| compound | case | method | length of the shortest adsorbate-to-surface C-Cu bond [Å] | largest-magnitude change in C-C bond length on adsorption (signed) [Å] | largest change in carbon-hydrogen bond length on adsorption [Å] |
|---|---|---|---|---|---|
| iPrCpH adsorbed on bare Cu(111) | molecularly adsorbed at 1.14 per nm² | r²SCAN+rVV10 | 2.22 | 0.044 | 0.016 |